Computed values

DFT (r2SCAN) predicts that cleavage on the (111) plane of InAs (space group F-43m) (cut between atomic planes 2.65 Å apart, with In outermost on one side and As on the other) has a surface broken bond density Db of 6.2 per nm² and a longitudinal stiffness coefficient C_nnnn along the plane normal n of 109 GPa.
DFT (r2SCAN) gives brittle cleavage parallel to the (110) crystallographic plane of CuAu intermetallic (space group No. 123) (L10-ordered, one face Cu-terminated and the other Au-terminated, cut across a 1.42 Å interplanar gap) a surface broken bond density Db of 58.8 per nm² and a longitudinal stiffness coefficient C_nnnn along the plane normal n of 172 GPa.
DFT (r2SCAN) gives cleavage on the (111) plane of CuPd (space group Pm-3m) (cut between atomic planes 0.86 Å apart, with Cu outermost on one side and Pd on the other) a surface broken bond density Db of 78.0 per nm² and a longitudinal stiffness coefficient C_nnnn along the plane normal n of 299 GPa.